DFT results

crystal  case  theory  remark  result
free-standing HfO2 slab (parent phase: tetragonal P42/nmc, orientation: (110), cation layers: 6)  hkl in the 3.6 × 3.6 × 5.2 Å cell setting, 2 HF/26 Å² adsorbed on each face  HSE06 on r2SCAN+rVV10 geometries  not checked against measurements; it may have no barrier to the lower form; sensitive to the arrangement of H; only metastable  magnitude of the difference between its faces' vacuum levels 0.00 eV
free-standing ZrO2 slab (parent phase: tetragonal P42/nmc, orientation: (001), cation layers: 6)  planes indexed using lattice constants 3.6, 3.6, 5.2 Å, surface oxygen replaced by NH, 2 on each face of the 26 Å² cell  HSE06 on r2SCAN+rVV10 geometries  not checked against measurements; sensitive to the arrangement of H  magnitude of the difference between its faces' vacuum levels 0.00 eV; change in ionisation energy from the bare film (from the bulk band edge, mean of both faces) -2.05 eV
m-Hf0.5Zr0.5O2 (100) slab in vacuum (P21/c, 6 cation layers)  alternating Hf/Zr layers, coverage of 1 NH3 per 27 Å² surface cell on each side  r2SCAN+rVV10  not checked against measurements; sensitive to the arrangement of H  magnitude of the difference between its faces' vacuum levels 0.00 eV; change in ionisation energy from the bare film (from the bulk band edge, mean of both faces) -2.01 eV